According to PBEsol, Zr solute atom at the [1-10]-axis Σ3 symmetric tilt CSL boundary on the (111) plane of bcc Mo (areal solute density 1/0.69 nm⁻²) (remark: the same calculation in r2SCAN missed its lab check) has a lowest segregation energy, referenced to a substitutional site in bulk Mo (negative values favour segregation) of -0.50 eV.